DFT results

hexagonal Zr2Ge (P-62m), (10-10) face, 19.2 Å film
functional: optB86b-vdW
work function: 3.83 eV

rhombohedral Sc2GeSe4 (R3m), neutral vacant scandium site (site 2 of 2), 28-atom cell
functional: HSE06+D3(BJ)
calculated widest gap near the Fermi level: 0.448 eV
calculated gap between filled and empty levels: 0.000 eV